Calculated properties

Within r²SCAN, InScN2 (I4_1/amd) (2.5 GPa) is found to have a frequency of the lowest Γ-point optical mode (negative values denote imaginary frequencies) of 148.0 1/cm, an average κ_L at 300 K of 16.06 W/m-K, an in-plane (⊥ c) lattice thermal conductivity at 300 K of 16.47 W/m-K, a κ_ph ∥ c at 300 K of 15.25 W/m-K and an orientation-averaged phonon thermal conductivity at 300 K for isotopically pure material of 16.08 W/m-K.
Within r²SCAN, In5Pd2Sr (Immm) is found to have a frequency of the lowest Γ-point optical mode (negative values denote imaginary frequencies) of 40.98 1/cm.
Within PBEsol, GaAl3Si2O10 (Pnn2) is found to have a frequency of the lowest Γ-point optical mode (negative values denote imaginary frequencies) of 105.2 1/cm, an orientationally averaged electronic relative permittivity ε_r,∞ of 2.942 and a long-wavelength refractive index n_∞ averaged over polarisation directions of 1.715.
Within PBEsol, MgRb2SiS4 (I-42m) is found to have a frequency of the lowest Γ-point optical mode (negative values denote imaginary frequencies) of 56.15 1/cm.
Within MACE-MPA-0 (machine-learned potential), ZnCu2Sc3 (P4/mmm) (uniaxial strain ∥ [110]: +1%, transverse dimensions constant) is found to have a frequency of the lowest Γ-point optical mode (negative values denote imaginary frequencies) of 87.87 1/cm.
Within r²SCAN, CuF3 (P6322) is found to have a frequency of the lowest Γ-point optical mode (negative values denote imaginary frequencies) of 168.8 1/cm.
Within PET-OMAD-S (machine-learned potential), Cd4CsAs3 (P4/mmm) is found to have a frequency of the lowest Γ-point optical mode (negative values denote imaginary frequencies) of 38.36 1/cm.
SnRaF6 (R-3) (12 GPa) was studied in r²SCAN, where its frequency of the lowest Γ-point optical mode (negative values denote imaginary frequencies) equals 120.4 1/cm, its orientationally averaged electronic relative permittivity ε_r,∞ equals 2.531, its long-wavelength refractive index n_∞ averaged over polarisation directions equals 1.591 and its linear birefringence (e-ray index minus o-ray index) equals 0.029.
Al5Mn (P-62m) (+1.5% biaxial strain parallel to (0001)) was studied in LDA, where its frequency of the lowest Γ-point optical mode (negative values denote imaginary frequencies) equals 173.7 1/cm.
CrLu2O6 (I-42m) (in the unit cell of Lu2MoO6) was studied in PBEsol, where its frequency of the lowest Γ-point optical mode (negative values denote imaginary frequencies) equals 75.34 1/cm.
TaHfYO6 (P4_2nm) was studied in MACE-MPA-0+D3(BJ) (machine-learned potential), where its frequency of the lowest Γ-point optical mode (negative values denote imaginary frequencies) equals 67.10 1/cm.
CuMgBaAs2 (I-4m2) was studied in HSE06 (remark: doubtful: it relaxed to a cell whose proportions differ from the given one's by over 8%), where its frequency of the lowest Γ-point optical mode (negative values denote imaginary frequencies) equals 63.55 1/cm.
CdHgSe2 (Pmn21) was studied in PBEsol, where its frequency of the lowest Γ-point optical mode (negative values denote imaginary frequencies) equals 21.78 1/cm, its average κ_L at 300 K equals 1.380 W/m-K and its orientation-averaged phonon thermal conductivity at 300 K for isotopically pure material equals 1.386 W/m-K.
Within HSE06, Sc2ZrGa (P4/mmm) is found to have a frequency of the lowest Γ-point optical mode (negative values denote imaginary frequencies) of 118.8 1/cm.
Li2Ga (Cmcm) (+1% uniaxial strain along [010]) was studied in PET-MAD-S 1.6 (machine-learned potential), where its frequency of the lowest Γ-point optical mode (negative values denote imaginary frequencies) equals 78.69 1/cm.
AlBN2 (Pmc2_1) (6 GPa) was studied in PBEsol, where its frequency of the lowest Γ-point optical mode (negative values denote imaginary frequencies) equals 250.2 1/cm, its average κ_L at 300 K equals 96.48 W/m-K and its orientation-averaged phonon thermal conductivity at 300 K for isotopically pure material equals 98.17 W/m-K.
PbCs2Cl2At2 (I4/mmm) (1.5 GPa) was studied in LDA, where its frequency of the lowest Γ-point optical mode (negative values denote imaginary frequencies) equals 21.82 1/cm.
MnRh2Ga (Fm-3m) was studied in SevenNet-0 (machine-learned potential), where its frequency of the lowest Γ-point optical mode (negative values denote imaginary frequencies) equals 117.4 1/cm.
RuB2 (Pmmn) was studied in PBEsol, where its frequency of the lowest Γ-point optical mode (negative values denote imaginary frequencies) equals 137.2 1/cm.
ZnCu2Pd2 (I4/mmm) (in the unit cell of Pd2Au2Zn) was studied in r²SCAN, where its frequency of the lowest Γ-point optical mode (negative values denote imaginary frequencies) equals 60.45 1/cm.
Within r²SCAN, GaTi2P (R-3m) is found to have a frequency of the lowest Γ-point optical mode (negative values denote imaginary frequencies) of 167.0 1/cm.
Within r²SCAN, InMn2AgTe4 (I-42m) ((001) in-plane biaxial strain of +1.5%, no out-of-plane cell relaxation) is found to have a frequency of the lowest Γ-point optical mode (negative values denote imaginary frequencies) of 40.62 1/cm.
Within PBEsol, GaSc2Y3N6 (Cmmm) is found to have a frequency of the lowest Γ-point optical mode (negative values denote imaginary frequencies) of -224.6 1/cm.
Within r²SCAN, SnLiKS2 (C2/m) (4 GPa) is found to have a frequency of the lowest Γ-point optical mode (negative values denote imaginary frequencies) of 26.58 1/cm.
Ga3InPSb3 (P3m1) (-1% uniaxial deformation along [0001]) was studied in PET-OMat-S (machine-learned potential), where its frequency of the lowest Γ-point optical mode (negative values denote imaginary frequencies) equals 13.29 1/cm.
Within HSE06, InCu2TlCl6 (R-3) (4 GPa) is found to have a frequency of the lowest Γ-point optical mode (negative values denote imaginary frequencies) of 23.86 1/cm.
Within EAM (force field), AlAu2Zr (P6_3/mmc) is found to have a frequency of the lowest Γ-point optical mode (negative values denote imaginary frequencies) of 39.93 1/cm.
AuAgSrGe2 (I-4m2) was studied in HSE06, where its frequency of the lowest Γ-point optical mode (negative values denote imaginary frequencies) equals 45.98 1/cm.
Al6Ga3ZrHf2 (Fmmm) (2 GPa) was studied in PBEsol, where its frequency of the lowest Γ-point optical mode (negative values denote imaginary frequencies) equals 77.27 1/cm.
Within PBEsol, AlZrSb2 (Amm2) is found to have a frequency of the lowest Γ-point optical mode (negative values denote imaginary frequencies) of 86.02 1/cm, a λ_ep of 0.282 and an electronic mean free path ℓ at 300 K of 12.68 nm.
NiSiS3 (C2/m) (in the unit cell of PdSiS3) was studied in r²SCAN+rVV10, where its frequency of the lowest Γ-point optical mode (negative values denote imaginary frequencies) equals 45.07 1/cm.
As2O2Se (I4/mmm) was studied in MACE-MPA-0 (machine-learned potential), where its frequency of the lowest Γ-point optical mode (negative values denote imaginary frequencies) equals -127.7 1/cm.